compound	symmetry	case	functional	TC from Jij fitted to HSE06 energies of spin configurations [K]	experimental value
NaFe5O8	P4332	transition: Curie	HSE06 fit to orders, Monte Carlo	731	-
Fe9Ti3O16	P1	transition: Curie	HSE06 fit to orders, Monte Carlo	230	-
Mn2In2O7	Fd-3m	-	HSE06 fit to orders, Monte Carlo	121	Curie temperature 120 K (pyrochlore)
MnF4	I41md	transition: Curie	HSE06 fit to orders, Monte Carlo	9	-